Calculated properties

cuprite Cu₂O, +3% biaxial strain in the (111) plane, other dimensions held; RS-DDH; calculated lowest direct bandgap 1.490 eV; vs expt.: unstrained Cu2O (cuprite, Pn-3m): band gap = 2.17 eV
MoCo₃ [#139], on the lattice of MoPt3; SevenNet-0 (machine-learned potential) (remark: without LO-TO splitting); ω_max(Γ) 69 cm⁻¹
K2TlGaSe6 [Cm]; B1WC (remark: doubtful: the cell and its end members may not have kept one structure); mixing enthalpy with respect to Cmc21 KTlSe₃ and Cmc21 KGaSe₃ 75.39 meV/atom
YCuSe2 [P3m1]; LDA; cell volume per atom 21.5 Å3/atom
ScGa₄AlN₆ [#156]; r2SCAN+rVV10+SOC; mh* (harmonic average over directions) 0.660 m0
PdRh2Zn [I-4m2]; HISS; cell volume per atom 13.7 Å3/atom
In2NSb [P3m1]; GGA-PBEsol (remark: without LO-TO splitting); ω_max(Γ) 590 cm⁻¹
V₂W [#139], on the lattice of Nb2W; rev-vdW-DF2; DOS near EF (about ±0.2 eV) 1.547 states/eV per atom; mean carrier speed at the Fermi energy 2.999 10⁵ m/s